Calculated properties

Sn4S2SeTe (C2/m) / PET-OMat-S (machine-learned potential) / lowest optical phonon frequency at Γ (imaginary shown as negative) -48.15 cm^-1
1T-niobium disulphide / LDA (VWN) / average DOS within approximately ±0.4 eV of the Fermi level 0.537 states/eV per atom
Ba2ZnSbO6 (Fm-3m), on the lattice of Ba2MgSbO6 / r2SCAN (remark: doubtful) / electron-phonon mass enhancement parameter λ 0.372 / mean free path of electrons at room temperature 2.045 nm
monoclinic ordered Mg0.5Cd0.25Zn0.25Te (Cm), uniaxial strain ∥ [010]: +0.75% / r2SCAN / lowest optical phonon frequency at Γ (imaginary shown as negative) 36.22 cm^-1 / average high-frequency dielectric constant 6.121 / direction-averaged n(0) 2.474
trigonal sodium scandium manganese chloride (NaScMnCl6) (P312) / r2SCAN (remark: doubtful) / hole effective mass (harmonic mean over directions) 3.050 m_0
rhombohedral ordered Sn0.5Ge2Si0.5N4 (R3m) / HISS / computed bandgap 3.44 eV
orthorhombic CuCsClBr (Cmcm) / r2SCAN+D4 / average high-frequency dielectric constant 3.428 / direction-averaged n(0) 1.851
Fr2CuAgTiS4 (C222), -2% uniaxial strain along [010] / r2SCAN / lattice constant a 6.113 Å / lattice parameter b 13.95 Å / lattice parameter c 5.747 Å / mass per unit volume 5.378 g/cm^3 / average nearest-neighbor distance 2.614 Å / shortest S–neighbor distance in the first coordination shell 2.285 Å
monoclinic ZrRb2ClI3Br2 (Cm), uniaxial strain ∥ [001]: +2% / PBEsol / volume per atom 37.5 A^3/atom
Li2SnF6 (P-31m) / mBEEF / computed min. direct gap 6.361 eV
tetragonal ordered Ga0.5Al0.5P (P-4m2), -0.5% (001) biaxial strain / r2SCAN / lattice constant a 3.845 Å / lattice parameter c 5.483 Å / mass per unit volume 3.251 g/cm^3 / average nearest-neighbor distance 2.361 Å / shortest Ga–neighbor distance in the first coordination shell 2.362 Å / longest Ga bond length in the first coordination shell 2.362 Å
rhombohedral mercury tin selenide (Hg5Sn3Se8) (R-3m) / HSE06 / computed bandgap 0.00 eV